Simulation summary

crystal	case	theory	bond length from Sr to the ligand's carboxyl O [Å]	bond length from Sr to hydroxide [Å]	shortest bond length from Sr to water [Å]	longest bond length from Sr to water [Å]
[Sr(C₄H₄O₆)(OH)(H₂O)₅]⁻(aq)	distorted pentagonal bipyramidal, singlet, ligand bound by 1 carboxyl O, protonated at alcohol O ×2; ligand, in any protonation state: L-tartrate	B3LYP-D4/C-PCM with no outer waters	2.533	2.455	2.577	2.772